Ag4Co [Ibam] was studied in PET-OMat-S (machine-learned potential), where its bulk modulus equals 91 GPa.